{"compound": "surface reaction Ta(CH3)F4_ads + H_ads → TaF4_ads + CH4_ads on Al-terminated Al3Ta(110)", "method": "rev-vdW-DF2", "remark": "this method missed its lab check; a lower minimum lies just before the saddle", "activation barrier from the separately adsorbed reactants [eV]": 0.47}